Computed values

Zr substituting for Hf at the 180° domain wall on (010) in ferroelectric orthorhombic (Pca2_1) Hf₀.₅Zr₀.₅O₂ (tetragonal pattern preserved, polar layers aligned, layered cation order alternating along c, ε = -2% biaxial ⊥ polar axis, q = 0, site (0, 0, 0) in the non-polar parent cell, 53 Å² of wall per defect) was studied in LDA on r²SCAN+rVV10 geometries (remark: not checked against measurements), where its defect energy offset between the two domains, magnitude equals 0.001 eV.

The beryllium–hydrogen complex (Be_B–Hᵢ) in c-boron nitride (charge -1, spin 1/2, about C3v symmetry, nucleus: Be with 1 H at 1.49 Å and 4 N at 1.64 to 1.68 Å, part of the defect, 1.49 Å from the atom with the most spin) was studied in HSE (remark: this charge is never the stable one), where its A_iso(⁹Be) equals 2.54 MHz, its axial component b of the beryllium-9 hyperfine tensor (A∥ = A_iso + 2b) equals -1.47 MHz, its quadrupole interaction constant eQV_zz/h for ⁹Be equals -0.26 MHz, its spin density integrated over the atom's Voronoi cell equals 0.007 electrons, its s-projected spin magnetization within the atom's PAW sphere equals -0.002 electrons and its integrated p spin density inside the atomic PAW sphere equals -0.002 electrons.

Within r²SCAN, an O vacancy with added NH near the interface of amorphous Al2O3 on ZnO(11-20) (depth in a-Al₂O₃ = 0.5 Å, relative to interface 1) (remark: one site in one model; a lower structure may be missing; its depth differs with its charge; not checked against measurements) is found to have a free-radical NH binding energy (positive for binding), total charge +2 unchanged of 1.70 eV and a ΔEb (positive if bound) relative to a free NH radical for EF = E_VBM(ZnO) of 1.70 eV.

Within PBEsol on HSE06 geometries, the zirconium–oxygen complex (Zr_Hf–Oᵢ) in ferroelectric orthorhombic hafnium dioxide (charge -1, spin 1/2, about C1 symmetry, nucleus: O with 3 Hf at 2.05 to 2.15 Å, 2.48 Å from the atom with the most spin) (remark: this charge is never the stable one; the electron may be partly the host's own) is found to have an isotropic hyperfine parameter a for ¹⁷O of -4.61 MHz, an anisotropic ¹⁷O hyperfine coupling constant b (A∥ = a + 2b) of -7.01 MHz, a ¹⁷O quadrupole coupling constant of 1.53 MHz and a spin density integrated over the atom's Voronoi cell of 0.042 electrons.

the reaction MoF5(g) + 13/2 Si2Cl6(g) → MoSi2(s) + 39/4 SiCl4(g) + 5/4 SiF4(g) was studied in r²SCAN+rVV10//rev-vdW-DF2 (remark: this method missed its lab check, putting depositions too far uphill), where its electronic energy change of the reaction, ΔE equals -8.34 eV, its Gibbs free energy of reaction at 200 °C and 1 bar partial pressure of each gas equals -9.90 eV, its Gibbs free energy of reaction at 300 °C and 1 bar partial pressure of each gas equals -10.18 eV and its Gibbs free energy of reaction at 400 °C and 1 bar partial pressure of each gas equals -10.44 eV.

Within binary-encounter-Bethe (BEB) theory on Hartree-Fock orbitals with an ωB97M-V threshold, gaseous PbMe (name: methyllead) (remark: this method missed its lab check; too low, as an outer core shell is left out) is found to have a total electron ionization (EI) cross-section maximum of 8.28 Å².

the reaction NiCp(NO)* → Ni(Cp)* + NO* on Ni/Si-terminated NiSi(111) precovered with 2.6 Si per nm² (1.16 nm² cell) was studied in harmonic transition-state theory on r²SCAN+rVV10//rev-vdW-DF2 (remark: the same calculation in rev-vdW-DF2 missed its lab check on clean surfaces' barriers; an adsorbed state may be short-lived; may be too fast, as any rise to the separated fragments isn't counted), where its base-10 logarithm of the forward reaction rate constant in s⁻¹ at 200 °C equals 10.7, its base-10 logarithm of the forward reaction rate constant in s⁻¹ at 300 °C equals 11.1 and its base-10 logarithm of the forward reaction rate constant in s⁻¹ at 400 °C equals 11.3.

Within rev-vdW-DF2, the band of the symmetric C-H stretch of CH3 bonded to three Mo (one mode per cell) at the reacting site after the step GaMe3 → GaMe2* + Me* on bare Mo(110) (1.1 nm² cell) (remark: the product may have lower forms) is found to have an average interatomic distance in the bonds that stretch of 1.132 angstrom.

gaseous MoF2Cl3 (name: trichlorodifluoromolybdenum) was studied in G0W0@ωB97X-D3(BJ)//ωB97X-D3(BJ) (remark: not checked against measurements), where its binding energy of occupied level 19, counted from the highest, with levels of like energy grouped equals 37.2 eV.

gaseous CoCp(C4H6) (name: (butadiene)(cyclopentadienyl)cobalt) was studied in ωB97M-V//ωB97X-D3(BJ) (remark: not checked against measurements; the double hybrid and the other functionals disagree; a ground state's spin is unsure), where its adiabatic electron affinity including structural rearrangement of the anion equals 0.29 eV.

a single O adatom on the Ru(101̄0) surface was studied in transition-state theory on RPBE with PBEsol's prefactor (remark: the same calculation in r2SCAN+rVV10 missed its lab check on barriers; the slab's magnetism may be an artefact), where its single-path hopping rate in the most favourable direction at 25 °C equals 750000 s⁻¹, its single-path hopping rate in the most favourable direction at 100 °C equals 1.9e+07 s⁻¹, its single-path hopping rate in the most favourable direction at 250 °C equals 7.9e+08 s⁻¹ and its single-path hopping rate in the most favourable direction at 400 °C equals 6.2e+09 s⁻¹.

Within ωB97X-D3(BJ), the transition state for the gas-phase protolysis reaction In(CH₃)Cl₂ + HCl → InCl₃ + CH₄ (singlet reaction channel) is found to have a breaking In–C bond length of 2.25 angstrom, a MBO(In–C) for the breaking bond of 0.71, a breaking H–Cl bond length of 1.52 angstrom, a MBO(H–Cl) for the breaking bond of 0.53, an interatomic distance R(In-Cl) of the incipient bond of 2.57 angstrom and an In–Cl Mayer bond order (forming bond) of 0.49.

Within binary-encounter-Bethe (BEB) theory on G0W0 levels//ωB97X-D3(BJ), gaseous FeI(CO)3 (name: tricarbonyliodoiron) (remark: not checked against measurements; a ground state's spin is unsure) is found to have a total electron-impact ionization cross section at 70 eV of 17.5 Å², a total electron-impact ionization cross section at 100 eV of 17.6 Å², a total electron-impact ionization cross section at 200 eV of 14.9 Å², a total electron-impact ionization cross section at 500 eV of 9.28 Å² and a total electron-impact ionization cross section at 1000 eV of 5.78 Å².

A surface Ga atom (bonded to 3 As, and to Cl of the adsorbate; 0.3 Å below the adsorbate-free surface's top heavy atom) beside reacted Si2Cl6 (split into Cl5Si2 (on As) and Cl (on Ga)) on bare GaAs(110) (coverage 0.74 per nm²) was studied in HSE06 ΔSCF on r²SCAN+rVV10 geometries (remark: its lab check passed, but had no case like this; other products may be lower), where its Ga 2p3/2 core-level shift with respect to the substrate line equals 0.17 eV.

Within transition-state theory on CCSD(T)//PBE0-D3(BJ), the gas-phase reaction Y(OMe)3 → YH(OMe)2 + HCHO (remark: not checked against measurements; the saddle lies below the separated products) is found to have a log10 of the high-pressure-limit rate constant in s⁻¹ at 200 °C of -10.7, a log10 of the high-pressure-limit rate constant in s⁻¹ at 300 °C of -5.6 and a log10 of the high-pressure-limit rate constant in s⁻¹ at 400 °C of -2.0.

The magnesium–silicon complex (Mg_Ga–Si_Ga) in wurtzite gallium(III) nitride (C1 geometry, q = 0) was studied in r²SCAN, where its average distance between the defect Si atom and 4 neighboring N atoms equals 1.776 angstrom and its total spin moment m_spin equals 0 μ_B.

A Ga atom (bonded to 4 O at 1.80 to 1.91 Å) in amorphous In-Ga-O with In:Ga = 3:1 (melt-quench model no. 8, without defects) was studied in r²SCAN with semicore states (remark: such values missed their lab check; a learned potential made the glass), where its gallium-71 quadrupolar coupling C_Q equals -27.6 MHz.

A Zn atom (bonded to 5 O; 3.20 Å from the defect) at interstitial H (charge -1; as a hydroxyl; nearest metals Zn at 2.4 Å, Zn at 2.5 Å, Ga at 2.6 Å, Zn at 2.7 Å and Ga at 3.2 Å) in amorphous Ga-Zn-O with Ga:Zn = 1:2 was studied in HSE06 on r²SCAN geometries (remark: such values missed their lab check; a learned potential made the glass; the structure isn't a minimum in HSE06; metals trap two of the electrons, and in HSE06 such forms are almost never as stable as charge +1; includes a lasting rearrangement of the glass), where its C_Q (e²qQ/h) of ⁶⁷Zn equals 10.8 MHz.

CF₄ adsorbed on the bare (111) facet of Al (adsorbed without dissociation, 0.91/nm²) was studied in r²SCAN+rVV10, where its substrate deformation energy E_def,sub equals 0.00 eV, its distortion energy of the adsorbate, E_dist,ads equals 0.00 eV, its interaction energy of the deformed adsorbate and surface equals -0.16 eV, its change in nonlocal dispersion energy on adsorption equals -0.11 eV, its zero-point vibrational energy difference upon adsorption equals 0.00 eV and its harmonic wavenumber of the highest-frequency adsorbate mode equals 1242 cm^-1.

The zirconium–zirconium complex (Zr_Y–Zr_Y) in C-type yttrium(III) oxide (charge -1, spin 1/2, on the Y site with 6 O at a mean 2.28 Å and the Y site with 6 O at a mean 2.28 Å, about C1 symmetry, nucleus: Zr with 6 O at 2.10 to 2.81 Å, part of the defect, 3.49 Å from the atom with the most spin) was studied in PBEsol on HSE06 geometries (remark: not checked against measurements), where its ⁹¹Zr quadrupole coupling constant CQ equals -53.6 MHz.

An In atom (bonded to 5 O and 1 H; to 5 O without the defect; 2.14 Å from the defect) at an O vacancy holding one H (charge -1; as H on metal; the missing O was bonded to 3 In and 1 Ga; nearest metals Ga at 1.9 Å, In at 2.4 Å, In at 2.6 Å, In at 2.7 Å and In at 3.1 Å) in amorphous In-Ga-O with In:Ga = 1:1 was studied in r²SCAN (remark: not checked against measurements; a learned potential made the glass; it may ionize in a larger cell; metals trap two of the electrons, and in HSE06 such forms are almost never as stable as charge +1; includes a lasting rearrangement of the glass; without the cell's charged background, about 0.2 eV higher per unit of positive charge; with the core hole its sign may differ), where its In 1s BE shift (initial state only) vs. mean In BE of the defect-free film equals 0.43 eV and its In 1s BE shift (initial state only, same atom, defective minus pristine) equals 0.37 eV.

Within HSE, a palladium-for-silicon substitution in 4H-silicon carbide (4H polytype, charge -2, spin 1, on the hexagonal site of Si, about C3v symmetry, nucleus: C with 4 Si at 1.87 to 1.91 Å, 4.8 Å from the atom with the most spin, mean of 3 alike) (remark: the ground state is unsure) is found to have an isotropic ¹³C hyperfine coupling constant of 2.46 MHz, a dipolar part of the ¹³C hyperfine interaction, (A∥ − A_iso)/2 of 0.53 MHz, a spin density integrated over the atom's Voronoi cell of 0.008 electrons, a s-projected spin magnetization within the atom's PAW sphere of 0.001 electrons and an integrated p spin density inside the atomic PAW sphere of 0.004 electrons.

Within HSE, the beryllium–beryllium complex (Be_Ga–Be_Ga) in β-gallia in C2/m (charge -1, spin 1/2, on the Ga site with 4 O at a mean 1.84 Å and the Ga site with 4 O at a mean 1.84 Å, about Cs symmetry, nucleus: Ga with 4 O at 1.83 to 1.87 Å, 3.45 Å from the atom with the most spin, mean of 2 alike) (remark: the isotropic part lacks core polarization) is found to have an isotropic hyperfine parameter a(⁶⁹Ga) of -7.31 MHz and a ⁶⁹Ga anisotropic hyperfine parameter b (A∥ = a + 2b) of 0.43 MHz.

O₃ on the bare IrO₂(110) surface (adsorbed without dissociation, 0.83/nm²) was studied in r²SCAN+rVV10 (remark: the thin slab distorts), where its shortest O(adsorbate)-Ir(surface) bond length equals 1.93 angstrom and its largest change in O-O bond length on adsorption equals 0.160 angstrom.

Within RPBE//r²SCAN+rVV10, the etch step (*O)2Si(OH)2 + H2O(g) → (*O)Si(OH)3 + *OH (H2O breaking the Si-O back bond, with a neighbouring group of the surface as the proton's relay; once the site has reacted with 1 H2O) on non-crystalline Si₂N₂O with functional groups at areal densities of 1.7 nm⁻² (NH₂), 3.4 nm⁻² (OH) and 3.4 nm⁻² (NH) (reacting Si initially has O nearest neighbors at 1.60, 1.63, 1.63 and 1.63 Å and loses its bond to the one at 1.63 Å, 1.18 nm² cell) (remark: r2SCAN+rVV10 missed its lab check on barriers; its edge-sharing tetrahedra may be unusually reactive; one patch of a glass that a learned potential made; one site of one small amorphous model; the surface is metastable, as it has a lower form) is found to have a barrier height ΔE‡ above the adsorbed pre-reaction complex of 1.24 eV, a transition state energy ETS referenced to the free reactants of 0.81 eV, a reverse barrier from an intermediate of 1.21 eV and an overall reaction barrier, taken as the greatest climb from any state to one after it of 1.24 eV.

*Ti(CH₃)Cl₂ → *Ti(CH₃)Cl + *Cl on the N/Ti-terminated TiN(100) facet was studied in rev-vdW-DF2, where its Ti–Cl distance in the transition state, breaking bond equals 3.50 angstrom, its TS imaginary mode frequency with a frozen slab (absolute value) equals 60 cm^-1, its Q_ads^TS (Bader, net) equals -0.64 e and its zero-point energy contribution to the forward activation barrier equals -0.03 eV.

Mn migration by the vacancy mechanism in Ti2CN in I41/amd (an ordered alloy, on Ti's site, paired with a vacancy of Ti) was studied in r²SCAN, where its Bader atomic charge of manganese in the transition-state configuration equals 1.17 e, its magnetic moment of Mn at the transition state equals 2.68 μ_B, its saddle-point relaxation volume equals 3.9 Å³, its minimum Mn-N distance at the transition state equals 1.98 angstrom, its minimum Mn-C distance at the transition state equals 2.02 angstrom and its minimum Mn-Ti distance at the transition state equals 2.47 angstrom.

An iridium-for-titanium substitution in Pb₂ZrTiO₆ (PZT 50/50) in R3m was studied in r²SCAN, where its QTAIM charge of the Ir atom with the defect in the -5 charge state equals -0.02 e.

Within r²SCAN, a vacant O site near the interface of (001)-oriented monoclinic HfO₂ on amorphous SiO₂ (6.0 Å into the amorphous SiO2 from interface 1, total charge 0, reaction: Si-Si + NH3 → Si-NH2 + H-Si) (remark: one path at one site in one model; only H's modes are counted; not checked against measurements) is found to have a zero-point energy correction to the forward activation energy, with hydrogen of -0.146 eV, a forward-barrier shift from zero-point motion with deuterium of -0.103 eV, a zero-point contribution to the barrier of the back reaction with hydrogen of -0.060 eV, a ΔE_ZPE,rev (D) of -0.043 eV, a ΔE_ZPE (reaction, H) of -0.085 eV and a zero-point energy correction to the reaction energy, with deuterium of -0.060 eV.

Within HSE06 on r²SCAN+rVV10 geometries, zinc blende Al0.75Sc0.25N with Zn on 4.17% of the cation sites and Hf on 4.17% of the cation sites (stress-free, one quasi-random Al32Sc12Hf2Zn2N48 cell) (remark: not checked against measurements) is found to have a valence-band-edge shift from the wurtzite phase, referenced to the anions of 0.15 eV and an E_CBM − E_CBM(wurtzite), aligned at the anions of -0.56 eV.

An O atom (bonded to 4 Zn at 1.90 to 2.00 Å) in amorphous In-Zn-O with In:Zn = 1:2 (melt-quench model no. 7, without defects) was studied in LAK on r²SCAN geometries (remark: such values missed their lab check; a learned potential made the glass; the sign means little, as η is near 1), where its oxygen-17 quadrupolar coupling C_Q equals -1.37 MHz.

Gold hopping between interstitial positions in ZrB₂ (zirconium diboride) in P6/mmm was studied in optB86b-vdW on r²SCAN geometries (remark: not checked against measurements; may not be converged with the cell's size; a lower path may be missing), where its dissolution energy of Au at the rate-limiting saddle point (reference: bulk gold) equals 13.57 eV.